First-principles data

## Si2H6 adsorbed on bare β-Ga2O3(010), coverage 0.73 per nm², intact
r²SCAN+rVV10 results
remark: not checked against measurements; the surface is metastable, as it has a lower form; at best metastable, as a reacted form is lower in r2SCAN+rVV10
energy of adsorption, negative when adsorption is favorable: -1.08 eV

## GeCl$_4$ on hydroxylated anatase TiO$_2$(001) with 4.7 terminal OH per nm², molecularly adsorbed at 0.78 per nm²
ωB97M-V//r²SCAN+rVV10 results
remark: not checked against measurements; the real surface's reconstruction is left out
energy of adsorption, negative when adsorption is favorable: -0.53 eV

## RuCp2 adsorbed on bare W(110), coverage 0.88 per nm², intact
r²SCAN+rVV10 results
remark: this method missed its lab check; partly dissociated, with a bond stretched by over 18%
energy of adsorption, negative when adsorption is favorable: -3.02 eV

## RuO$_2$/Ru(10-11)
RPBE//rev-vdW-DF2 results
remark: the same calculation in rev-vdW-DF2 missed its lab check
E$_{ad}$ (negative = bound): -4.76 eV
ΔE$_f$ (vs. Ru(s), H$_2$O(g), H$_2$(g)): 0.52 eV